{"compound": "BaGa4Zn3", "space_group": "P4/mmm", "method": "PET-OMat-S (machine-learned potential)", "volume [Å3/atom]": 21.4}
{"compound": "Ag2ZnGeS4", "space_group": "I-42m", "experiment": "band gap = 2.5 eV (tetragonal)", "method": "r2SCAN50", "calculated bandgap [eV]": 4.53}
{"compound": "cubic Sc4PSe3", "space_group": "#221", "system": "(111) in-plane biaxial strain of -1%", "method": "DFT (LDA)", "calculated bandgap [eV]": 0.00}
{"compound": "Hf2Pt2GeSn", "space_group": "R3m", "method": "PET-MAD-S 1.6 (machine-learned potential)", "remark": "without LO-TO splitting", "highest phonon wavenumber at q = 0 (without LO–TO splitting) [cm-1]": 188}